Computed values

Crystal, System, Functional, Remark, Result
single-atom Cr on a free-standing graphene monolayer with a C divacancy, as adsorbed, r2SCAN+rVV10, -, Bader charge on the Cr atom 1.34 e; Hirshfeld moment on Cr 2.40 μ_B; net magnetic moment (spin) 2 μ_B; closest Cr–C distance 1.99 Å
β-Si3N4(0001) surface terminated with 6.0 NH2 and 6.0 NH per nm², "band of the symmetric N-H stretch of weakly hydrogen-bonded NH2 bonded to Hf and Si (one mode per cell) at the reacting site after the step N-H* + Hf(OMe)4 → N-Hf(OMe)3* + MeOH, cell covering 1.5 square nanometres", PBEsol, such values missed their lab check in r2SCAN+rVV10; the product may have lower forms, ν̃_harm 3359 cm^-1
bare molybdenum(110), "trimethylindium adsorbed on a full inhibitor layer of (dimethylamino)trimethylsilane (bound by SiMe3(NMe2) → SiC5H14N* + ½ H2; 2.0 per nm²), A = 1.54 nm², P = 10 Pa", transition-state theory on optB88-vdW//r2SCAN+rVV10, not checked against measurements; with estimated vibrations, "log10 θ_mol,eq (fractional, non-reactive) at 250 °C -8.0"
amorphous MoO3 with 4.1 OH/nm² (model of the native oxide on Mo), "reaction MoO2Cl2 → MoO2Cl* + Cl*, A = 1.46 nm², P = 10 Pa", transition-state theory on ωB97M-V//r2SCAN+rVV10, "r2SCAN+rVV10 missed its lab check on sticking probabilities; a lower path may exist; from a constrained structure, not a true saddle; one patch of a glass that a learned potential made; the product can fall back, so it assumes a further step that takes 1 s; the product isn't quite the equation's; with estimated vibrations", "log10 of the site-normalized net reaction rate in s⁻¹ at 150 °C, with competing channels neglected -10.1; log10 of the site-normalized net reaction rate in s⁻¹ at 250 °C, with competing channels neglected -10.8; log10 of the site-normalized net reaction rate in s⁻¹ at 350 °C, with competing channels neglected -11.2; log10 of the site-normalized net reaction rate in s⁻¹ at 450 °C, with competing channels neglected -11.5"